Compound; Symmetry; Case; Method; Remark; IP [eV]; experiment
(11-20)-oriented BaGaGeH surface; P3m1, trigonal; film 4.3 angstroms in thickness; r2SCAN meta-GGA; -; 3.6; -
Hf3Zr2S9Te; -; free-standing 2D crystal; HLE17; doubtful; 6.6; -
(110)-oriented Sn3Se4 surface; C2/m, monoclinic; film 11.5 angstroms in thickness; HSE06 hybrid DFT; -; 5.1; -
gallium(III) antimonide (GaSb); P42/mnm, tetragonal; (001) slab, film 4.3 angstroms in thickness; vdW-DF-cx; -; 5.1; GaSb (F-43m): ionisation energy = 4.76 eV